Computed values

When perovskite KTaO3 ((001) film at +3% biaxial strain, space group Amm2) is calculated with PBEsol (remark: not checked against measurements), the strain energy E_strain relative to the zero-stress cell is 102.7 meV per formula unit and the average in-plane stress (tensile positive) is 6.8 GPa.
We ran LDA on BaSnO3 perovskite (epitaxial (001) film, -3% in-plane biaxial strain, I4/mcm symmetry) (remark: not checked against measurements) and found that its strain energy E_strain relative to the zero-stress cell is 121.7 meV per formula unit and its average in-plane stress (tensile positive) is -9.9 GPa.
We ran PBEsol on rutile TiO2 with 1 Al for Ti and 1 F for O in 8 formula units (lowest arrangement found, (110) film clamped to the lattice of RuO2, space group Cm) (remark: not checked against measurements) and found that its strain energy E_strain relative to the zero-stress cell is 84.5 meV per formula unit, its average in-plane stress (tensile positive) is 4.5 GPa, its in-plane epitaxial strain applied through basal lattice constant a (positive for tension) is -2.54 % and its in-plane film strain due to the mismatch in c (positive if tensile) is 5.42 %.
We ran r2SCAN+rVV10 on Sr3Ti2O7 (Ruddlesden-Popper) (epitaxial (001) film, -1% in-plane biaxial strain, I4/mmm symmetry) (remark: not checked against measurements) and found that its strain energy E_strain relative to the zero-stress cell is 31.5 meV per formula unit and its average in-plane stress (tensile positive) is -3.4 GPa.
When rutile TiO2 with 2 Ti replaced by Al and 1 oxygen vacancy in a supercell of 16 formula units ((101) epilayer, -1% biaxial strain, most stable atomic arrangement identified, sp. gr. P1) is calculated with PBEsol (remark: not checked against measurements; the rutile cell can't hold a distortion that may lower it; for one orientation of the dopants), the strain energy E_strain relative to the zero-stress cell is 6.3 meV per formula unit and the average in-plane stress (tensile positive) is -3.3 GPa.
We ran PBEsol on Sr5Ti4O13 (Ruddlesden-Popper) ((001) film at -0.5% biaxial strain, space group Ccce) (remark: not checked against measurements) and found that its strain energy E_strain relative to the zero-stress cell is 12.6 meV per formula unit and its average in-plane stress (tensile positive) is -1.5 GPa.
We ran r2SCAN+rVV10 on perovskite SrTiO3 ((110) film clamped to the lattice of SrMoO3, space group P1) (remark: not checked against measurements; its symmetry isn't settled) and found that its strain energy E_strain relative to the zero-stress cell is 30.5 meV per formula unit, its average in-plane stress (tensile positive) is 4.9 GPa and its applied biaxial strain (positive for tension) is 1.63 %.
We ran r2SCAN+rVV10 on LaScO3 perovskite ((111)-oriented film under 0% biaxial strain, Pnma phase) (remark: not checked against measurements; functionals give different space groups) and found that its strain energy E_strain relative to the zero-stress cell is 3.4 meV per formula unit and its average in-plane stress (tensile positive) is 1.0 GPa.
We ran PBEsol on perovskite SrTiO3 with 1 Zr for Ti in 4 formula units ((001) film at 0% biaxial strain, space group P1) (remark: not checked against measurements; for one orientation of the dopants) and found that its strain energy E_strain relative to the zero-stress cell is 1.8 meV per formula unit and its average in-plane stress (tensile positive) is 0.9 GPa.
We ran r2SCAN+rVV10 on Be-doped rock-salt MgO (2 Be replacing Mg in 16 formula units) (one quasi-random supercell, film orientation: (001), lattice clamped to: TiN, film space group: P1) (remark: not checked against measurements) and found that its strain energy E_strain relative to the zero-stress cell is 5.4 meV per formula unit, its average in-plane stress (tensile positive) is 3.5 GPa and its applied biaxial strain (positive for tension) is 1.33 %.
We ran PBEsol on TiO2:Zr (rutile, 1 Zr_Ti in 8 f.u.) (coherent (110) epilayer on RuO2 substrate, SG P1) (remark: not checked against measurements; functionals give different space groups; for one orientation of the dopants) and found that its strain energy E_strain relative to the zero-stress cell is 67.3 meV per formula unit, its average in-plane stress (tensile positive) is 0.9 GPa, its in-plane epitaxial strain applied through basal lattice constant a (positive for tension) is -3.63 % and its in-plane film strain due to the mismatch in c (positive if tensile) is 3.79 %.
When rutile TiO2 with 2 Ti replaced by Al and 1 oxygen vacancy in a supercell of 8 formula units (most stable configuration found, (001)-oriented film coherently strained on RuO2, Cm symmetry) is calculated with PBEsol (remark: not checked against measurements), the strain energy E_strain relative to the zero-stress cell is 18.9 meV per formula unit, the average in-plane stress (tensile positive) is -5.7 GPa and the applied biaxial strain (positive for tension) is -1.80 %.
We ran r2SCAN+rVV10 on perovskite SrTiO3 ((110) film clamped to the lattice of SrRuO3, space group Cc) (remark: not checked against measurements; its symmetry isn't settled) and found that its strain energy E_strain relative to the zero-stress cell is 1.0 meV per formula unit, its average in-plane stress (tensile positive) is 1.0 GPa and its applied biaxial strain (positive for tension) is 0.32 %.
When perovskite BaZrO3 ((111) film at +2% biaxial strain, space group R-3c) is calculated with r2SCAN+rVV10 (remark: not checked against measurements), the strain energy E_strain relative to the zero-stress cell is 56.0 meV per formula unit and the average in-plane stress (tensile positive) is 6.0 GPa.
When LaAlO3 perovskite (epitaxial (111) film, +2% in-plane biaxial strain, R-3c symmetry) is calculated with PBEsol (remark: not checked against measurements), the strain energy E_strain relative to the zero-stress cell is 47.8 meV per formula unit and the average in-plane stress (tensile positive) is 7.5 GPa.
When anatase TiO2 ((001) film strained 50% of the way to the lattice of SrRuO3, space group I41/amd) is calculated with PBEsol (remark: not checked against measurements), the strain energy E_strain relative to the zero-stress cell is 18.0 meV per formula unit, the average in-plane stress (tensile positive) is 5.0 GPa and the applied biaxial strain (positive for tension) is 1.73 %.
When a rutile cell of 8 TiO2 formula units in which 1 Al and 1 Ta occupy Ti sites ((110) epilayer, +2% biaxial strain, most stable atomic arrangement identified, sp. gr. P1) is calculated with PBEsol (remark: not checked against measurements; for one orientation of the dopants), the strain energy E_strain relative to the zero-stress cell is 36.7 meV per formula unit and the average in-plane stress (tensile positive) is 8.4 GPa.
We ran r2SCAN+rVV10 on Be-doped rock-salt MgO (4 Be replacing Mg in 16 formula units) (single SQS, (001) film under -1% biaxial strain, space group P1) (remark: not checked against measurements) and found that its strain energy E_strain relative to the zero-stress cell is 3.2 meV per formula unit and its average in-plane stress (tensile positive) is -2.9 GPa.
When TiO2:Si (rutile, 1 Si_Ti in 8 f.u.) ((101) film coherently strained to RuO2, space group P-1) is calculated with LDA (remark: not checked against measurements), the strain energy E_strain relative to the zero-stress cell is 3.6 meV per formula unit, the average in-plane stress (tensile positive) is -1.4 GPa, the in-plane epitaxial strain applied through basal lattice constant a (positive for tension) is -1.69 % and the in-plane film strain due to the mismatch in c (positive if tensile) is 6.31 %.
When rutile-phase TiO2 doped substitutionally with 1 Al in place of Ti and interstitially with 1 H per 8 formula units ((001) epilayer, 0% biaxial strain, most stable atomic arrangement identified, sp. gr. P1) is calculated with PBEsol (remark: not checked against measurements), the strain energy E_strain relative to the zero-stress cell is 0.0 meV per formula unit and the average in-plane stress (tensile positive) is 0.0 GPa.
We ran PBEsol on rutile TiO2 with 2 Ti replaced by Sc and 1 oxygen vacancy in a supercell of 8 formula units (lowest arrangement found, (110) film clamped to the lattice of RuO2, space group Imm2) (remark: not checked against measurements; for one orientation of the dopants) and found that its strain energy E_strain relative to the zero-stress cell is 55.6 meV per formula unit, its average in-plane stress (tensile positive) is -6.7 GPa, its in-plane epitaxial strain applied through basal lattice constant a (positive for tension) is -3.88 % and its in-plane film strain due to the mismatch in c (positive if tensile) is 1.66 %.
When SrHfO3 perovskite (epitaxial (001) film, -1% in-plane biaxial strain, P21/m symmetry) is calculated with PBEsol (remark: not checked against measurements), the strain energy E_strain relative to the zero-stress cell is 13.2 meV per formula unit and the average in-plane stress (tensile positive) is -3.3 GPa.
When SrSnO3 perovskite (epitaxial (111) film, +2% in-plane biaxial strain, P21/c symmetry) is calculated with LDA (remark: not checked against measurements), the strain energy E_strain relative to the zero-stress cell is 41.4 meV per formula unit and the average in-plane stress (tensile positive) is 5.3 GPa.
When TiO2:Si (rutile, 1 Si_Ti in 8 f.u.) ((110) thin film commensurately strained to IrO2, film space group Cm) is calculated with LDA (remark: not checked against measurements; for one orientation of the dopants), the strain energy E_strain relative to the zero-stress cell is 215.3 meV per formula unit, the average in-plane stress (tensile positive) is 11.5 GPa, the in-plane epitaxial strain applied through basal lattice constant a (positive for tension) is -1.48 % and the in-plane film strain due to the mismatch in c (positive if tensile) is 8.46 %.